Computed values

[transition-state theory on HSE06-D3(BJ)//r2SCAN+rVV10] a-HfO2 (6.7 OH/nm²), reaction HfCl4 → HfCl3* + Cl* at a full inhibitor layer of 1,2-ethanedithiol (bound by ethanedithiol + OH* → C2H5S2* + H2O; 3.3 per nm²), less one molecule per cell,, 1.19 nm² supercell, gas pressure 10 Pa (remark: not checked against measurements; from a constrained structure, not a true saddle; one patch of a glass that a learned potential made; the inhibitors move aside, over an unknown barrier; the product can fall back, so it assumes a further step that takes 1 s; the top may be a constrained point on the way into the layer; with estimated vibrations): log10 of the net rate per site in s⁻¹, ignoring competing reactions (150 °C) = 0.8, log10 of the net rate per site in s⁻¹, ignoring competing reactions (250 °C) = 0.7, log10 of the net rate per site in s⁻¹, ignoring competing reactions (350 °C) = -0.4
[transition-state theory on HSE06-D3(BJ)//r2SCAN+rVV10] Si(110), with one H on each top Si atom, tricarbonyl(trimethylenemethane)ruthenium adsorbed, 1.25 nm² cell (remark: not checked against measurements): log10 of the rate constant of molecular desorption in s⁻¹ (150 °C) = 12.7
[optB88-vdW//r2SCAN+rVV10] bare (0001) face of ruthenium, reaction C3H8ClSi* → CH2* + C2H6ClSi* at a full inhibitor layer of chlorotrimethylsilane (bound by SiMe3Cl → SiC3H8Cl* + ½ H2; 2.5 per nm²), supercell area of 1.57 nm² (remark: r2SCAN+rVV10 missed its lab check on layers' densities and losses; some of the layer's molecules broke further as it was packed; the products may lie far above their lowest places): reaction energy (to the adsorbed products) = -0.21 eV
[rev-vdW-DF2//r2SCAN+rVV10] bare (110) face of molybdenum, H2 adsorbed on a full inhibitor layer of trimethylamine (bound by NMe3 → C3H8N* + ½ H2; 3.3 per nm²), supercell area of 1.54 nm² (remark: r2SCAN+rVV10 missed its lab check on layers' densities and losses): molecular adsorption energy (negative if bound) = -0.11 eV